Simulation summary

dissociation of adsorbed HCOOH into adsorbed COOH and H on Ru(0001) | harmonic transition-state theory on RPBE//rev-vdW-DF2 | log10(k_f/s⁻¹) at 200 °C: 7.4 | log10(k_f/s⁻¹) at 300 °C: 8.2 | log10(k_f/s⁻¹) at 400 °C: 8.8 | log10 k_b (s⁻¹ per site, unit coverages) at 300 °C: 3.1 | base-10 logarithm of the reactive sticking coefficient at 300 °C: -6.9
bimolecular surface reaction of MoO2I2 and BH2 adsorbates to MoO2I and BH2I adsorbates on the (110) face of molybdenum | harmonic transition-state theory on optB88-vdW//rev-vdW-DF2 (remark: the same calculation in rev-vdW-DF2 missed its lab check on barriers; no saddle, and the path may rise further; a reactant or product has no intact minimum) | lg(k_f/s⁻¹) at 200 °C, site-normalised, unit coverages: -3.3 | lg(k_f/s⁻¹) at 300 °C, site-normalised, unit coverages: -0.6 | lg(k_f/s⁻¹) at 400 °C, site-normalised, unit coverages: 1.3
the reaction Rh(CH2CHCH2)(CO)2* + O* → Rh(CH2CHCH)(CO)2* + OH* on Rh(111) | harmonic transition-state theory on rev-vdW-DF2 (remark: this method missed its lab check on barriers) | lg(k_f/s⁻¹) at 200 °C, site-normalised, unit coverages: -0.8 | lg(k_f/s⁻¹) at 300 °C, site-normalised, unit coverages: 1.5 | lg(k_f/s⁻¹) at 400 °C, site-normalised, unit coverages: 3.2 | log10 k_b (s⁻¹ per site, unit coverages) at 300 °C: 2.2